Calculated properties

PdPt9Al2 (P4/mmm) / r2SCAN / interband ε2 (0.5 eV) 120 / interband ε2 (0.75 eV) 79 / interband ε2 (1 eV) 47 / interband ε2 (1.25 eV) 39 / interband ε2 (1.5 eV) 33 / interband ε2 (2 eV) 26